According to r2SCAN+rVV10//rev-vdW-DF2, the conversion of adsorbed Pt(CH3)F5 and adsorbed hydrogen into adsorbed PtF5 and adsorbed CH4 on Pt(111) (remark: the same calculation in rev-vdW-DF2 missed its lab check; the saddle is only one stage's, and another may be higher; DFT didn't follow the whole path) has a transition-state energy relative to the separately adsorbed reactants of 1.95 eV.
At the optB88-vdW//rev-vdW-DF2 level, the reaction Ru(EtCp)2* + H* → Ru(EtCp)* + EtCpH* on Ru(10-15) precovered with 11.8 H per nm² (1.69 nm² cell, EtCpH: 1-ethylcyclopentadiene) (remark: the same calculation in rev-vdW-DF2 missed its lab check on clean surfaces' barriers; an adsorbate's ring lies on the surface, and has nearly left its metal; an adsorbed state may be short-lived; the barrier may be too low, as DFT didn't follow the whole path; DFT didn't follow the whole path) shows a transition-state energy relative to the separately adsorbed reactants of 1.07 eV.
According to rev-vdW-DF2, the reaction IrF6* + H* → IrF5* + HF* on Si-terminated IrSi(011) (axes b < a < c) precovered with 10.2 H per nm² (A = 1.57 nm²) (remark: this method missed its lab check on clean surfaces' barriers; the barrier may be too low, as DFT didn't follow the whole path; DFT didn't follow the whole path; further bonds break past the saddle) has a transition-state energy relative to the separately adsorbed reactants of 1.58 eV.
At the RPBE//rev-vdW-DF2 level, Ir(CH2CHCH2)(ad) + H(ad) → Ir(ad) + CH3CHCH2(ad) on Ir(100) (remark: the saddle is only one stage's, and another may be higher; DFT didn't follow the whole path; an earlier saddle may be higher) shows a transition-state energy relative to the separately adsorbed reactants of 1.24 eV.
According to rev-vdW-DF2, the reaction Ni(tmeda)Cl2* + SiCl3* → Ni(tmeda)Cl* + SiCl4* on Ni/Si-terminated NiSi(010) (axes b < a < c) (tmeda: tetramethylethylenediamine) (remark: this method missed its lab check) has a transition-state energy relative to the separately adsorbed reactants of 1.58 eV.
According to RPBE//rev-vdW-DF2, the reaction AlH(CH3)2* + CuI* → AlH(CH3)2I* + Cu* on Al/Cu-terminated θ-CuAl2(101) has a transition-state energy relative to the separately adsorbed reactants of 0.56 eV.
According to r2SCAN+rVV10//rev-vdW-DF2, the reaction Ni(acac)* + H* → Ni* + Hacac* on Al-terminated Ni2Al3(10-11) (Hacac: acetylacetone (enol), acac: acetylacetonate) (remark: the same calculation in rev-vdW-DF2 missed its lab check; the barrier may be far too high, as the path may not begin at the reactant's lowest pose; only an estimate, as no saddle converged) has a transition-state energy relative to the separately adsorbed reactants of 2.21 eV.
At the r2SCAN+rVV10//rev-vdW-DF2 level, AlH(CH3)2I_ads + Cu_ads → Al(CH3)2I_ads + CuH_ads on the η2-CuAl(001) surface (axes b < c < a) terminated by both Al and Cu (remark: the same calculation in rev-vdW-DF2 missed its lab check; the saddle is only one stage's, and another may be higher; the barrier may be too low, as DFT didn't follow the whole path; DFT didn't follow the whole path; the top lies below the separated reactants or products) shows a transition-state energy relative to the separately adsorbed reactants of -0.06 eV.